Calculated properties

We ran r²SCAN on tetragonal TlNi11Nb3Sb2 in #123 and found that its density is 8.91 g/cm³, its energy above competing phases is 47 meV/atom, its cohesive energy is 4.78 eV/atom and its states at Fermi level is 0.40 per eV per atom.
We ran r2SCAN+U on rhombohedral VCsF3 in #166 and found that its bulk modulus is 42 GPa.
When the (0 2 1) facet of orthorhombic thorium digermanide (ThGe2) in #63 is calculated with r²SCAN (remark: on (021), next to Ge and Th), the energy of H2's fragments side by side in r2SCAN is -0.69 eV.
When orthorhombic Ir2Mo in #63 (elements: metals) is calculated with r²SCAN, the energy of the cheapest swap of two unlike atoms is 0.33 eV.
When trigonal HfSc3N in #156 is calculated with r²SCAN, the largest atomic moment is 0.51 μB, the magnetisation is 0.00 T, the size of the spin polarisation at Fermi level is 0.00 % and the lead of parallel spins over the best other order is -6 meV per magnetic atom.
When hexagonal Ag2Rb13P5 in #194 (temperature: 300, doping: 20) is calculated with r2SCAN with spin-orbit coupling, the conductivity mass with 10²⁰ electrons per cm³ at 300 K is 0.41 mₑ, the peak power factor with electrons at 300 K for 10 fs is 1.9 μW/(cm K²), the peak power factor with electrons at 300 K for 10 fs along the best axis is 2.2 μW/(cm K²), the conductivity mass with 10²⁰ holes per cm³ at 300 K is 3.35 mₑ, the peak power factor with holes at 300 K for 10 fs is 6.7 μW/(cm K²) and the peak power factor with holes at 300 K for 10 fs along the best axis is 9.5 μW/(cm K²).
When tetragonal magnesium indium telluride (MgIn2Te4) in #82 is calculated with GGA-PBEsol, the formation energy is -0.43 eV per atom.
When rhombohedral Ba3Si4Se in #161 is calculated with r²SCAN, the net magnetic moment is 0.00 μB per atom.